crystal & symmetry & case & method & remark & result \\
\hline
cubic ZrC (zirconium(IV) carbide) & Fm-3m & F_i migration, F substitutional on a C site by kick-out in the ground state, highest saddle of 3D migration, F coordinated by 1 C & r2SCAN & - & ħω of F (softer of two modes perpendicular to the path, fixed host) 58 meV; higher F vibrational frequency ħω normal to the jump path in a rigid host lattice 78 meV \\
c-boron nitride & - & magnesium–magnesium defect pair (MgB–MgB), charge 0, spin 1, about C2v symmetry, nucleus: N with 2 B at 1.46 to 1.47 Å and 2 Mg at 1.86 Å, with the most spin & PBEsol on HSE06 geometries & probably depends on the cell's size; a mean over unlike nuclei or directions; the sign means little, as η is near 1 & ¹⁴N NQCC -2.29 MHz \\
HI* dissociation to H* + I* on Si-terminated tetragonal WSi2(112) at a preadsorbed I density of 6.4 nm⁻² & - & periodic surface cell of 1.24 square nanometres & optB88-vdW//rev-vdW-DF2 & the same calculation in rev-vdW-DF2 missed its lab check on clean surfaces' barriers; the surface itself rearranges & forward barrier Ea,fwd, referenced to the adsorbed reactant 0.62 eV; reverse barrier height, Eb,rev, from products at infinite separation on the surface 1.51 eV; apparent activation barrier, referenced to the gas-phase reactant 0.28 eV; ETS(covered) − ETS(clean), both relative to the gas phase 0.61 eV \\
Ca and Nb co-doped wurtzite GaN (33.3% and 16.7% of cation sites, respectively) & - & 0 GPa, one Ga24Ca16Nb8N48 quasirandom supercell, lowest of the unconstrained ferroelectric switching paths found, 48 formula units & HSE06 on r2SCAN+rVV10 geometries & not checked against measurements & barrier height for polarization switching 25.5 meV per formula unit \\
initially bare Al(100), then modified (added F: 3.1 per nm²) & - & recoil ejection of AlF from the surface, kick along the outward normal to the group AlF as a whole, which has 3 Al-F bonds to the surface and whose Al lies 1.62 Å below the highest atom, 1.27 nm² cell at 0 K, one trajectory after a recoil of 8.665 eV, the departing fragment being the kicked atoms with any ligands that hung on them, less any that have broken away & r2SCAN molecular dynamics & - & upward displacement of the departing fragment at t = 8.83 fs 0.51 Å; upward displacement of the departing fragment at t = 20.6 fs 1.06 Å; upward displacement of the departing fragment at t = 35.71 fs 1.51 Å; upward displacement of the departing fragment at t = 182.38 fs 2.05 Å; upward displacement of the departing fragment at t = 199.02 fs 2.52 Å; upward displacement of the departing fragment at t = 335.87 fs 3.02 Å \\
amorphous In-Ga-Zn oxide (In:Ga:Zn = 3:2:1) & - & O atom (bonded to 2 Ga and 1 Zn; 3.69 Å from the defect) at interstitial H (charge +1; as a hydroxyl; nearest metals Ga at 2.5 Å, In at 2.7 Å, Zn at 2.8 Å, Ga at 3.1 Å and In at 3.1 Å) & HSE06 on r2SCAN geometries & such values missed their lab check; a learned potential made the glass; includes a lasting rearrangement of the glass & ¹⁷O C_Q 4.76 MHz \\
HfF4(-111) & - & reaction Hf(OCH3)* + 3 F* → Hf vacancy + HfF3(OCH3)(g) at a top Hf atom (originally bonded to 6 F), 1.78 nm² cell & r2SCAN+rVV10 & not checked against measurements & energy change on desorption of the etch product 3.27 eV \\
amorphous In-Zn oxide (In:Zn = 1:5) & - & O atom (bonded to 4 Zn; 3.14 Å from the defect) at an O vacancy holding two H (charge 0; as two H on metals; the missing O was bonded to 4 Zn; nearest metals Zn at 1.9 Å, Zn at 1.9 Å, Zn at 2.3 Å, Zn at 2.4 Å and Zn at 3.1 Å) & r2SCAN & such values missed their lab check; a learned potential made the glass; the sign means little, as η is near 1 & ¹⁷O C_Q 2.69 MHz; quadrupolar asymmetry parameter ηQ 0.92 \\
uncoated rutile-phase SnO2(110) & - & ordered monolayer of the carboxylic acid C9H18O2 (R-COOH → RCOO* + H*, R = octyl, H* on a surface anion), grafting density 3.11 molecules/nm², 2 per simulation cell & rev-vdW-DF2 & this kind of calculation missed its lab check; sensitive to the slab's thickness & height of the monolayer's topmost atom above that of the uncoated surface, excluding hydrogen atoms 7.5 Å \\
rhombohedral PtCoO2 (platinum cobaltate) & R-3m & delafossite structure, in shear on (0001) along [01-10], other stresses relaxed & PBEsol & - & true stress in shear at 38.5% strain 26.8 GPa \\
reconstructed NH2-bearing α-cristobalite SiO2(101) carrying 0.6 adsorbed HF per nm² & - & in-plane supercell area: 1.63 nm2 & HSE06//r2SCAN+rVV10 & the surface is metastable, as it has a lower form & E_HOMO of the slab's top half (vs. vacuum level) -6.58 eV; lowest unoccupied eigenvalue of the upper half of the slab, aligned to the vacuum level -0.64 eV \\
beta-gallium sesquioxide & C2/m & hydrogen–zinc defect pair (H_i–Zn_Ga), lowest-energy configuration for each charge state & r2SCAN & the supercell may bias an open shell's anisotropy; not checked against measurements & algebraically smallest eigenvalue of Pij, the elastic dipole tensor, in the +1 charge state with EF at the valence-band edge (positive if the crystal expands) 5.1 eV; intermediate principal double-force moment of the defect (elastic dipole, positive = expansive), charge +1, Fermi level at the top of the valence band 5.3 eV; largest elastic dipole eigenvalue at charge +1, Fermi energy at the valence-band maximum (positive if the lattice expands) 7.8 eV \\
orthorhombic TiSi (titanium monosilicide) & Pnma & sulfur interstitial (S_i), lowest-energy site, S coordinated by 4 Ti and 4 Si, relative to gas-phase S2 & PBEsol on rescaled r2SCAN geometries & not checked against measurements & dissolution energy neglecting zero-point vibrations 1.77 eV; heat of solution with the ZPE correction calculated in r2SCAN 1.81 eV \\
a-InGaO (In:Ga = 1:1) & - & O atom (bonded to 1 In and 2 Ga; to 1 In and 3 Ga without the defect; 2.12 Å from the defect) at an O vacancy (charge +2; the missing O was bonded to 2 In and 1 Ga; nearest metals In at 1.9 Å, In at 2.3 Å, Ga at 2.6 Å, Ga at 3.1 Å and In at 3.2 Å) & r2SCAN & such values missed their lab check; a learned potential made the glass & ¹⁷O C_Q 5.25 MHz; quadrupolar asymmetry parameter ηQ 0.32 \\
hydroxylated monoclinic HfO2(001) surface (7.6 bridging OH/nm²) & - & Mo atom (bonded to 2 O and 2 Cl, and to O of the surface) of intact adsorbed MoO2Cl2, at a coverage of 0.95/nm² & PBEsol ΔSCF on r2SCAN+rVV10 geometries & not checked against measurements; less sure, as electrons probably drifted into a level that the hole pulls down; less sure for a transition metal in a compound & Mo 3d5/2 binding energy shift with respect to Mo bound to 2 O and 2 Cl atoms in gaseous MoO2Cl2 -1.77 eV \\
InGaAs2 & - & recoiling As atom, CuAu-ordered zinc blende structure, bonded to 2 Ga and 2 In, 144-atom cell at 0 K, kicked along [1 -0.03 0.14], 47° from pointing at a bonded neighbour, on a line that passes 1.8 Å from the Ga atom 4.5 Å ahead & r2SCAN molecular dynamics & not checked against measurements & displacement threshold Td for residual damage of any type 11.4 eV; Ed (Frenkel defect, not necessarily of the primary knock-on atom) 11.4 eV \\
orthorhombic ZrSi2 (zirconium disilicide) & Cmcm & potassium diffusion via vacancies, substitutional on the Si site, bound to V_Si, lattice parameters c < a < b & PBEsol on r2SCAN geometries & not checked against measurements & Eb(solute–vacancy), with Eb > 0 for attraction 1.06 eV \\
initially bare Mo(100), then modified (added S: 5.1 per nm²) & - & recoil ejection of S from the surface, kick along the outward normal to the S atom, which has 5 S-Mo bonds to the surface and is outermost, 0.79 nm² cell at 0 K & r2SCAN molecular dynamics & this method missed its lab check on differences between elements' cohesive energies; from the kinematics of one elastic head-on hit from behind, so not a sputtering threshold & minimum He ion energy needed to transfer the threshold recoil energy 18.3 eV; minimum Ne ion energy needed to transfer the threshold recoil energy 7.63 eV; minimum Ar ion energy needed to transfer the threshold recoil energy 7.32 eV; minimum Kr ion energy needed to transfer the threshold recoil energy 9.03 eV; minimum Xe ion energy needed to transfer the threshold recoil energy 11.5 eV; minimum incident electron energy to transfer the threshold recoil energy 96.5 keV \\
adsorbed NbF5 on Si-terminated NbSi2(10-12) carrying 5.2 pre-adsorbed I per nm² & - & periodic surface cell of 1.53 square nanometres & rev-vdW-DF2 & - & net Bader charge of the adsorbate -0.23 e; work function shift upon adsorption 0.44 eV; highest harmonic wavenumber of the adsorbate 673 cm⁻¹ \\
zinc-blende indium monophosphide & F-43m & hydrogen–oxygen defect pair (H_i–O_P), charge +2, Cs symmetry, local vibrational mode: the 2nd highest of 5, a bend or wag of H across its bond to O & r2SCAN & the structure may be metastable in r2SCAN & fraction of the mode's kinetic energy localized on the defect's H atom 0.97; fraction of the mode's kinetic energy localized on the defect's O atom 0.03; angle between ⟨110⟩ and the displacement of the defect H atom 0 deg \\
the gas-phase protolysis Ru(OH)F4 + H2O → Ru(OH)2F3 + HF & - & - & transition-state theory with Eckart tunneling on PW6B95-D3(BJ)//ωB97X-D3(BJ) & the same calculation in ωB97M-V missed its lab check on rates; needs a change of spin, so may be far slower; overstated, as the saddle lies below the reactants & log10 k_inf (quartet channel, T = 100 °C, k_inf in cm3 molecule-1 s-1) -9.3; log10 k_inf (quartet channel, T = 200 °C, k_inf in cm3 molecule-1 s-1) -9.7; log10 k_inf (quartet channel, T = 300 °C, k_inf in cm3 molecule-1 s-1) -10.3; log10 k_inf (quartet channel, T = 400 °C, k_inf in cm3 molecule-1 s-1) -10.8 \\
reaction 2 Ru(Me-amd)2(CO)2(g) + 3 SiH4(g) → Ru2Si3(s) + 4 CH3NCCH2(g) + 4 HCN(g) + 4 CO(g) + 12 H2(g) & - & Me-amd: N,N'-dimethylacetamidinate & r2SCAN+rVV10//rev-vdW-DF2 & this method missed its lab check, putting depositions too far uphill & ΔE_elec of reaction 15.87 eV; reaction Gibbs energy at 200 °C with all gaseous species at partial pressures of 1 bar 1.01 eV; reaction Gibbs energy at 300 °C with all gaseous species at partial pressures of 1 bar -1.60 eV; reaction Gibbs energy at 400 °C with all gaseous species at partial pressures of 1 bar -4.23 eV \\
TiSi2O6 (amorphous) & - & reaction Ti-O + NH3 → Ti-NH2 + H-O of one molecule with one Ti-O bond, one site selected for a low-lying product, d(Ti–O) = 2.18 Å, ∠Ti–O–Ti = 92° and 98° involving this bond, attacked Ti with 6 O neighbors, leaving O with 3 Ti & r2SCAN+rVV10 & this method missed its lab check on reaction energies; a learned potential made the glass; other bonds change too; the search is unsure in glasses with a metal & overall reaction energy from the free gas molecule and guest-free glass to the product (negative if downhill) -1.06 eV \\
a-GaZnO (Ga:Zn = 1:2) & - & Zn atom (bonded to 3 O; 2.12 Å from the defect) at an O vacancy holding one H (charge +1; as H on metal; the missing O was bonded to 4 Zn; nearest metals Zn at 1.7 Å, Zn at 1.9 Å, Zn at 2.1 Å, Zn at 2.4 Å and Zn at 3.4 Å) & r2SCAN & such values missed their lab check; a learned potential made the glass & ⁶⁷Zn NMR quadrupolar coupling parameter C_Q 46.1 MHz; quadrupolar asymmetry parameter ηQ 0.55 \\